DFT results

At the evGW0@PBEsol level, Al2Se3 in Pna21 (3 GPa) shows a calculated bandgap energy of 1.69 eV. When Al2Se3 (α) at ambient pressure is measured, the band gap is 3.1 eV.
According to LDA, CdZn4Se3Te2 in Cm has an electron band mass of 0.06 m_e.
At the LDA level, SnTiMg4O8 in P-1 shows a calculated bandgap energy of 2.45 eV.
According to r²SCAN, NbCu3S3Se in R3m has an electron band mass of 1.17 m_e.
At the HSE level, ordered AgBr0.5I0.5 in P4/mmm shows a ΔE_f of -0.46 eV/atom.
According to r²SCAN, Sn4CGe3 in P3m1 (+3.6% [0001]/[1-100] shear strain) has a density of electronic states g(E) within roughly 0.2 eV on either side of the Fermi level of 0.229 states/eV per atom, a strain energy E_s of 2.778 meV per atom and a shear stress τ of 1.033 GPa.
According to MACE-MPA-0+D3(BJ) (machine-learned potential), Al2In3PSb4 in C2 has a G_VRH of 21.51 GPa, a Young's modulus (Voigt–Reuss–Hill average) of 57.04 GPa, an isotropic Poisson ratio (VRH) of 0.326, a Vickers hardness H_V from an empirical formula of 3.248 GPa, a longitudinal wave speed c_L in a polycrystal of 4.046 km s⁻¹ and an aggregate shear-wave velocity V_S of 2.057 km s⁻¹.
According to HSE, In2CaTe4 in I422 (biaxially strained by -3% in the (001) plane) has a calculated minimum direct energy gap of 1.637 eV, a hole effective mass m_h* harmonically averaged over directions of 0.416 m_e, a strain energy E_s of 11.10 meV per atom and an average in-plane stress (tensile positive) of -1.812 GPa.
At the GGA-PBEsol level, Mn2RuAuSb2 in P-4m2 shows an average volume per atom of 19.3 Å3/atom.
According to r²SCAN, Cd5S3Te2 in Imm2 (+1.5% biaxial strain in the (010) plane) has an average volume per atom of 29.4 Å3/atom.
At the r2SCAN+D3(BJ) level, Ge2H6O2S in Cmcm (-2.25% uniaxial strain along [010], other dimensions held) shows an electron band mass of 0.76 m_e.
At the r²SCAN level, Cs2KSnOF5 in I4mm shows a ΔE_f of -2.78 eV/atom.